First-principles data

With HSE06@PBE, we obtain for a F dopant on an O site (next to 5 Li and 1 Mo) in monoclinic Li6GeMoO8 (P2) (dopant: F, 6.25%) (remark: doubtful) a computed width of the largest electronic gap close to EF of 2.219 eV.